Relaxed structures from a DFT study of W on C's site at the 30° Shockley partial in C (Fd-3m)

They can include metastable forms and reference structures, such as a clean host or a free molecule. Learned potentials proposed many of the starting structures, and made any amorphous part.

The defect in the dipole's cell (C575W, charge +1, net moment 1 μB), relaxed in r2SCAN:
576
Lattice="13.4648 -12.3769 0.6472 12.7765 12.3769 -0.4994 0 0 10.0687" pbc="T T T"
C 7.86 5.909 -0.182
C 10.815 3.846 -0.059
C 16.617 4.387 -0.065
C 12.259 5.905 -0.058
C 16.609 5.918 -0.081
C 9.336 6.414 -0.119
C 13.712 6.42 -0.051
C 18.053 6.438 -0.123
C 9.355 7.957 -0.11
C 10.826 8.476 -0.057
C 9.403 1.78 -0.024
C 13.774 1.799 0.019
C 10.849 2.306 -0.016
C 15.208 2.322 0.001
C 15.179 3.862 -0.036
C 12.268 4.364 -0.045
C 13.722 7.96 -0.041
C 15.172 8.472 -0.047
C 10.87 10.022 -0.016
C 15.196 10.011 -0.014
C 12.339 10.542 0.017
C 8.117 -0.293 0.133
C 12.398 -0.263 0.089
C 9.509 0.236 0.077
C 13.83 0.256 0.073
C 8.143 -1.853 0.207
C 16.837 -1.788 0.182
C 18.376 -4.373 0.306
C 6.736 -3.938 0.313
C 6.736 -2.453 0.303
C 19.813 -2.297 0.343
C 5.28 -4.424 0.375
C 19.857 -3.865 0.372
C 21.5 -2.04 0.509
C 3.853 -1.858 0.464
W 20.925 -0.262 0.49
C 3.887 -0.281 0.554
C 2.507 0.251 0.615
C 2.631 1.815 0.735
C 25.887 -0.265 0.75
C 24.469 0.264 0.773
C 4.131 2.316 0.8
C 4.162 3.861 0.86
C 21.665 2.391 1.011
C 21.679 3.919 1.01
C 5.644 4.354 0.975
C 7.123 6.434 1.041
C 8.609 3.838 1.136
C 18.776 4.438 1.133
C 18.776 5.948 1.118
C 6.027 -0.435 1.199
C 7.184 1.743 1.153
C 20.193 1.969 1.193
C 8.64 2.291 1.186
C 17.357 2.357 1.235
C 13.003 3.853 1.227
C 17.341 3.892 1.19
C 10.073 4.358 1.176
C 14.447 4.372 1.22
C 10.067 5.902 1.162
C 14.438 5.909 1.206
C 11.53 6.418 1.193
C 15.884 6.426 1.188
C 11.544 7.962 1.206
C 15.89 7.957 1.193
C 13.006 8.477 1.226
C 14.565 -0.256 1.346
C 11.658 0.25 1.337
C 15.985 0.27 1.331
C 11.593 1.792 1.269
C 15.935 1.817 1.269
C 13.035 2.312 1.264
C 13.041 10.02 1.264
C 14.497 10.537 1.27
C 11.754 -10.541 1.374
C 13.21 -10.027 1.378
C 13.242 -8.483 1.425
C 14.704 -7.975 1.443
C 13.235 -3.86 1.444
C 13.199 -2.319 1.412
C 10.289 -1.815 1.42
C 14.639 -1.801 1.408
C 10.228 -0.273 1.362
C 18.794 -0.175 1.414
C 7.348 0.202 1.351
C 10.352 -7.956 1.47
C 10.354 -6.423 1.481
C 14.714 -6.43 1.464
C 11.802 -5.911 1.46
C 16.178 -5.921 1.496
C 11.789 -4.374 1.453
C 16.166 -4.373 1.488
C 8.887 -3.879 1.498
C 17.63 -3.854 1.53
C 8.862 -2.343 1.465
C 17.586 -2.304 1.491
C 6.01 -1.907 1.549
C 19.049 -1.76 1.542
C 19.119 -6.458 1.617
C 7.455 -5.927 1.565
C 7.451 -4.41 1.559
C 20.601 -4.379 1.686
C 4.557 -3.912 1.657
C 4.574 -2.39 1.669
C 22.096 -3.907 1.798
C 22.142 -2.363 1.84
C 4.739 0.214 1.789
C 20.002 0.578 1.836
C 23.618 -1.82 1.895
C 1.789 -0.271 1.854
C 0.372 0.258 1.885
C 23.703 -0.247 1.997
C 22.32 0.35 2.091
C 4.866 1.764 2.055
C 22.387 1.881 2.212
C 6.386 2.245 2.301
C 6.386 3.82 2.283
C 20.955 4.439 2.303
C 7.86 5.91 2.337
C 19.472 2.513 2.436
C 19.486 3.98 2.385
C 7.86 4.348 2.354
C 16.608 5.923 2.438
C 9.334 6.416 2.402
C 18.052 6.446 2.398
C 9.35 7.962 2.417
C 9.395 1.779 2.496
C 13.772 1.801 2.538
C 18.059 1.879 2.511
C 10.846 2.304 2.503
C 15.204 2.325 2.522
C 10.813 3.845 2.46
C 15.177 3.865 2.483
C 12.267 4.364 2.473
C 16.614 4.393 2.456
C 12.259 5.905 2.46
C 13.713 6.422 2.466
C 13.724 7.962 2.476
C 10.821 8.481 2.461
C 15.177 8.475 2.47
C 10.859 10.03 2.504
C 15.208 10.016 2.501
C 12.33 10.545 2.535
C 13.917 -10.55 2.621
C 15.389 -10.036 2.648
C 12.401 -0.262 2.608
C 16.683 -0.241 2.629
C 9.47 0.238 2.608
C 13.829 0.257 2.593
C 18.044 0.3 2.62
C 11.051 -10.003 2.667
C 11.073 -8.468 2.706
C 15.425 -8.493 2.701
C 12.524 -7.962 2.696
C 12.53 -6.424 2.713
C 13.984 -5.914 2.718
C 9.618 -4.383 2.744
C 13.97 -4.374 2.712
C 11.058 -3.863 2.712
C 15.423 -3.86 2.726
C 11.026 -2.325 2.681
C 15.382 -2.319 2.692
C 8.12 -1.834 2.728
C 12.46 -1.805 2.66
C 16.822 -1.79 2.707
C 8.026 -0.301 2.661
C 16.9 -7.99 2.752
C 8.183 -6.425 2.8
C 16.912 -6.438 2.773
C 9.629 -5.912 2.754
C 18.383 -5.928 2.839
C 18.381 -4.364 2.826
C 6.717 -3.893 2.835
C 6.702 -2.351 2.824
C 5.276 -4.411 2.895
C 19.858 -3.838 2.892
C 19.856 -2.26 2.878
C 3.888 -1.857 2.979
C 21.39 -1.77 3.073
C 3.992 -0.301 3.059
C 2.554 0.246 3.115
C 2.642 1.81 3.247
C 25.871 -0.263 3.265
C 21.562 -0.192 3.3
C 24.451 0.27 3.294
C 20.2 0.489 3.307
C 4.136 2.308 3.312
C 4.165 3.859 3.374
C 21.673 2.425 3.51
C 21.685 3.936 3.531
C 5.646 4.354 3.49
C 20.232 1.97 3.617
C 18.775 5.953 3.644
C 7.123 6.44 3.556
C 7.162 1.736 3.68
C 8.633 2.285 3.705
C 8.605 3.835 3.654
C 13.003 3.852 3.745
C 17.338 3.897 3.715
C 10.072 4.356 3.693
C 14.447 4.372 3.739
C 18.773 4.446 3.661
C 10.066 5.902 3.678
C 14.437 5.909 3.724
C 11.53 6.419 3.709
C 15.883 6.426 3.708
C 11.543 7.964 3.721
C 15.888 7.956 3.713
C 13.006 8.478 3.741
C 18.914 -0.193 3.837
C 11.661 0.25 3.848
C 11.595 1.792 3.786
C 15.931 1.818 3.795
C 13.035 2.312 3.782
C 17.351 2.362 3.76
C 13.041 10.021 3.777
C 14.499 10.537 3.783
C 11.751 -10.538 3.892
C 13.208 -10.026 3.896
C 13.241 -8.482 3.942
C 13.198 -2.319 3.932
C 10.291 -1.815 3.932
C 14.637 -1.801 3.929
C 10.235 -0.272 3.871
C 14.56 -0.256 3.877
C 7.272 0.201 3.935
C 15.975 0.27 3.864
C 14.704 -7.973 3.96
C 10.354 -7.947 3.987
C 10.357 -6.419 3.999
C 14.714 -6.429 3.981
C 11.803 -5.909 3.978
C 16.178 -5.919 4.013
C 11.79 -4.373 3.971
C 16.169 -4.37 4.006
C 8.888 -3.879 4.009
C 13.235 -3.859 3.962
C 17.634 -3.848 4.045
C 8.864 -2.343 3.978
C 17.601 -2.296 4.004
C 19.07 -1.74 4.035
C 19.12 -6.455 4.133
C 7.455 -5.925 4.076
C 7.451 -4.41 4.066
C 20.597 -4.368 4.196
C 4.553 -3.915 4.182
C 4.564 -2.397 4.207
C 5.985 -1.904 4.16
C 22.08 -3.874 4.297
C 22.111 -2.32 4.344
C 23.609 -1.818 4.413
C 1.797 -0.272 4.358
C 4.662 0.22 4.372
C 0.376 0.258 4.389
C 5.973 -0.433 4.522
C 23.71 -0.251 4.531
C 22.294 0.296 4.577
C 4.845 1.774 4.583
C 22.37 1.864 4.705
C 6.379 2.257 4.821
C 6.383 3.824 4.801
C 20.959 4.436 4.818
C 19.519 2.412 4.905
C 19.509 3.931 4.89
C 7.859 4.35 4.87
C 7.859 5.913 4.85
C 9.331 6.422 4.912
C 18.052 6.442 4.919
C 9.345 7.975 4.922
C 9.403 1.78 5.011
C 18.107 1.85 5.005
C 10.849 2.305 5.019
C 15.205 2.324 5.042
C 10.815 3.844 4.975
C 15.177 3.864 5.003
C 12.268 4.364 4.99
C 16.615 4.391 4.976
C 12.26 5.905 4.976
C 16.608 5.921 4.959
C 13.713 6.421 4.983
C 13.723 7.96 4.992
C 10.821 8.482 4.974
C 15.172 8.472 4.987
C 10.86 10.027 5.017
C 15.197 10.011 5.019
C 12.335 10.544 5.049
C 13.919 -10.55 5.134
C 12.396 -0.263 5.129
C 16.752 -0.241 5.125
C 9.509 0.236 5.112
C 13.826 0.256 5.115
C 18.179 0.305 5.082
C 13.772 1.8 5.058
C 11.043 -10.013 5.179
C 15.391 -10.037 5.162
C 11.069 -8.472 5.222
C 15.426 -8.493 5.216
C 12.522 -7.965 5.213
C 12.529 -6.425 5.231
C 13.984 -5.914 5.235
C 13.972 -4.372 5.229
C 11.056 -3.863 5.23
C 15.427 -3.857 5.243
C 11.023 -2.324 5.199
C 15.391 -2.314 5.208
C 8.143 -1.852 5.242
C 12.458 -1.805 5.178
C 16.842 -1.786 5.218
C 8.117 -0.293 5.168
C 16.901 -7.991 5.267
C 8.181 -6.423 5.319
C 16.913 -6.438 5.288
C 9.628 -5.911 5.272
C 9.616 -4.381 5.262
C 18.382 -4.363 5.34
C 6.736 -2.452 5.339
C 18.384 -5.928 5.355
C 5.279 -4.422 5.415
C 6.736 -3.937 5.35
C 19.857 -3.835 5.405
C 19.86 -2.259 5.388
C 3.854 -1.858 5.498
C 21.385 -1.781 5.592
C 3.889 -0.281 5.587
C 2.51 0.251 5.646
C 25.884 -0.265 5.778
C 21.526 -0.223 5.785
C 24.463 0.265 5.805
C 2.632 1.815 5.768
C 4.131 2.316 5.833
C 4.162 3.862 5.894
C 21.675 2.4 6.012
C 21.685 3.921 6.042
C 5.645 4.355 6.008
C 20.246 0.433 6.104
C 20.25 1.901 6.127
C 7.123 6.438 6.071
C 6.027 -0.435 6.234
C 7.184 1.743 6.187
C 8.639 2.291 6.22
C 8.609 3.837 6.169
C 17.351 3.883 6.226
C 10.074 4.356 6.206
C 18.787 4.418 6.168
C 10.068 5.898 6.189
C 14.438 5.909 6.241
C 18.782 5.938 6.157
C 11.531 6.417 6.224
C 15.884 6.426 6.225
C 11.546 7.96 6.234
C 15.89 7.957 6.229
C 11.594 1.792 6.305
C 15.95 1.813 6.304
C 13.035 2.312 6.3
C 17.377 2.345 6.264
C 13.003 3.852 6.262
C 14.448 4.372 6.256
C 13.008 8.476 6.256
C 13.045 10.019 6.294
C 14.5 10.536 6.301
C 11.753 -10.542 6.405
C 13.21 -10.028 6.411
C 13.201 -2.318 6.448
C 14.644 -1.8 6.443
C 10.227 -0.273 6.398
C 14.58 -0.257 6.385
C 18.953 -0.21 6.375
C 7.348 0.202 6.385
C 11.658 0.25 6.374
C 16.013 0.268 6.366
C 13.241 -8.484 6.459
C 10.353 -7.954 6.503
C 14.704 -7.974 6.477
C 10.356 -6.423 6.516
C 14.715 -6.43 6.498
C 11.803 -5.911 6.495
C 16.179 -5.92 6.53
C 11.79 -4.374 6.487
C 16.171 -4.371 6.522
C 8.887 -3.88 6.533
C 13.236 -3.859 6.478
C 8.862 -2.344 6.501
C 17.607 -2.298 6.519
C 10.289 -1.815 6.455
C 19.119 -6.456 6.649
C 7.456 -5.929 6.602
C 7.451 -4.411 6.595
C 17.636 -3.849 6.561
C 6.01 -1.907 6.584
C 19.076 -1.752 6.55
C 20.598 -4.372 6.709
C 4.558 -3.912 6.694
C 4.574 -2.39 6.705
C 22.084 -3.884 6.807
C 4.739 0.214 6.823
C 22.119 -2.334 6.852
C 23.618 -1.826 6.925
C 1.794 -0.272 6.882
C 0.383 0.257 6.911
C 23.73 -0.259 7.034
C 22.319 0.289 7.051
C 4.866 1.764 7.089
C 22.379 1.856 7.209
C 6.386 2.245 7.335
C 6.386 3.819 7.316
C 20.961 4.423 7.332
C 19.525 2.398 7.425
C 19.514 3.915 7.405
C 7.859 4.347 7.386
C 7.86 5.907 7.365
C 9.337 6.408 7.421
C 18.056 6.438 7.431
C 9.357 7.944 7.424
C 9.395 1.779 7.531
C 18.115 1.841 7.522
C 10.846 2.304 7.537
C 10.814 3.845 7.493
C 15.182 3.861 7.517
C 12.268 4.364 7.507
C 16.622 4.385 7.488
C 12.259 5.905 7.493
C 16.611 5.918 7.473
C 13.713 6.421 7.5
C 13.725 7.962 7.509
C 10.828 8.472 7.487
C 15.177 8.475 7.504
C 10.873 10.017 7.528
C 15.209 10.016 7.535
C 12.405 -0.263 7.642
C 16.76 -0.243 7.643
C 9.469 0.238 7.643
C 13.838 0.256 7.626
C 18.182 0.297 7.602
C 13.779 1.799 7.572
C 15.214 2.321 7.554
C 12.342 10.54 7.562
C 13.921 -10.55 7.652
C 11.048 -10.018 7.694
C 15.39 -10.035 7.681
C 11.07 -8.475 7.739
C 15.426 -8.493 7.735
C 12.523 -7.966 7.729
C 12.529 -6.426 7.747
C 13.973 -4.373 7.746
C 11.058 -3.864 7.746
C 11.027 -2.325 7.715
C 15.392 -2.314 7.723
C 12.462 -1.806 7.694
C 16.842 -1.788 7.731
C 8.025 -0.301 7.696
C 16.901 -7.99 7.786
C 8.184 -6.435 7.834
C 16.912 -6.438 7.806
C 9.629 -5.917 7.788
C 13.985 -5.914 7.752
C 9.618 -4.385 7.779
C 15.428 -3.858 7.759
C 8.12 -1.834 7.763
C 18.384 -5.93 7.872
C 5.277 -4.415 7.93
C 18.382 -4.366 7.856
C 6.717 -3.895 7.87
C 19.86 -3.843 7.92
C 6.702 -2.351 7.859
C 19.864 -2.268 7.898
C 3.888 -1.857 8.013
C 21.407 -1.805 8.095
C 3.993 -0.301 8.093
C 2.555 0.246 8.148
C 25.896 -0.267 8.287
C 21.598 -0.232 8.257
C 24.494 0.259 8.312
C 2.643 1.81 8.28
C 4.136 2.308 8.346
C 4.165 3.858 8.408
C 21.681 2.402 8.531
C 5.645 4.352 8.524
C 21.687 3.92 8.56
C 7.123 6.431 8.588
C 7.162 1.736 8.714
C 20.255 1.912 8.659
C 8.632 2.285 8.74
C 8.605 3.835 8.688
C 17.35 3.881 8.741
C 10.072 4.355 8.726
C 18.787 4.411 8.684
C 10.067 5.899 8.709
C 18.783 5.934 8.67
C 11.531 6.417 8.743
C 15.884 6.424 8.74
C 15.888 7.955 8.746
C 20.312 0.436 8.76
C 11.596 1.792 8.819
C 15.948 1.812 8.82
C 13.037 2.312 8.814
C 17.375 2.344 8.78
C 13.004 3.852 8.778
C 14.449 4.371 8.771
C 14.438 5.908 8.757
C 11.546 7.96 8.754
C 13.007 8.476 8.775
C 13.045 10.02 8.811
C 14.501 10.537 8.817
C 11.761 -10.544 8.92
C 13.212 -10.026 8.927
C 10.235 -0.272 8.904
C 14.578 -0.257 8.9
C 18.943 -0.205 8.889
C 11.662 0.25 8.881
C 16.009 0.268 8.882
C 13.242 -8.483 8.976
C 10.354 -7.955 9.02
C 14.704 -7.974 8.994
C 10.356 -6.424 9.032
C 14.714 -6.43 9.015
C 11.803 -5.911 9.012
C 16.178 -5.92 9.047
C 11.79 -4.374 9.004
C 16.169 -4.373 9.039
C 8.888 -3.881 9.043
C 13.236 -3.859 8.995
C 8.864 -2.344 9.011
C 13.201 -2.319 8.964
C 17.596 -2.303 9.033
C 10.29 -1.816 8.966
C 14.644 -1.8 8.959
C 7.272 0.201 8.97
C 7.456 -5.934 9.108
C 7.451 -4.414 9.1
C 17.633 -3.854 9.077
C 19.059 -1.763 9.052
C 19.119 -6.46 9.166
C 20.602 -4.385 9.221
C 4.553 -3.916 9.214
C 4.564 -2.398 9.24
C 5.985 -1.904 9.194
C 22.106 -3.932 9.299
C 22.155 -2.421 9.33
C 23.644 -1.842 9.435
C 1.8 -0.272 9.394
C 4.661 0.22 9.407
C 0.381 0.257 9.423
C 23.776 -0.27 9.542
C 22.446 0.305 9.461
C 5.972 -0.433 9.557
C 4.845 1.774 9.618
C 22.399 1.852 9.713
C 6.383 3.823 9.836
C 6.379 2.256 9.856
C 19.508 3.921 9.931
C 7.859 4.349 9.905
C 20.957 4.424 9.851
C 18.098 1.85 10.045
C 19.508 2.399 9.967
C 18.158 0.311 10.138
C 13.92 -10.551 10.168
C 11.055 -10.011 10.213
C 15.391 -10.038 10.197
C 12.524 -7.965 10.247
C 11.023 -2.325 10.232
C 15.388 -2.315 10.241
C 12.459 -1.806 10.21
C 16.743 -0.241 10.161
C 11.072 -8.472 10.256
C 15.426 -8.494 10.251
C 16.901 -7.993 10.302
C 12.53 -6.425 10.265
C 16.911 -6.441 10.323
C 9.627 -5.915 10.305
C 13.984 -5.914 10.269
C 9.616 -4.384 10.295
C 13.972 -4.373 10.263
C 11.056 -3.864 10.263
C 15.426 -3.858 10.276
C 8.181 -6.43 10.351
C 18.382 -5.935 10.39
